r2SCAN+D4 gives BiAlO3 (R3m) (at 2.5 GPa) (remark: doubtful: it includes the strain energy of another functional's geometry) a ΔH relative to R3c of 8.280 meV atom⁻¹.